Simulation summary

r2SCAN+U gives melilite-type V2CoK2O7 (remark: without LO-TO splitting) a maximum zone-center phonon frequency (no LO-TO splitting) of 936 1/cm.

r2SCAN+U predicts that La3CoO6 (Cmc21) (remark: without LO-TO splitting) has a maximum zone-center phonon frequency (no LO-TO splitting) of 628 1/cm.